## Eu3GaO (Pm-3m)
GGA-PBE results
lattice parameter along the a axis: 4.951 Å
ρ: 7.411 g/cm³
avg. NN distance r_NN: 2.681 Å
minimum distance from Eu to its nearest neighbors: 2.475 Å
largest Eu–ligand distance in the first coordination shell: 2.475 Å

## Ag₂TiWO₆ (R3)
LDA+U results
remark: doubtful
hole effective mass (harmonic mean over directions): 1.891 mₑ